Simulation summary

Q: What does BEEF-vdW give for Sn2SiGeS4Se4 (P1) (remark: doubtful: it includes the strain energy of another functional's geometry)?
A: The formation energy is -0.27 eV/atom.

Task: estimate the r2SCAN+rVV10 result for AgIn5 (P4/mmm).
Answer: density of states within about 0.2 eV of the Fermi energy 0.372 states/eV per atom

Task: estimate the DFT-PBEsol result for a neutral Pd-on-Sb antisite in Hf3Zr3PdSb2 (P31m) (27-atom cell, from the pure elements).
Answer: formation enthalpy 1.68 eV

Q: What does PET-OMat-S (machine-learned potential) give for AuCaZn3 (I4mm)?
A: The B_0 is 59 GPa.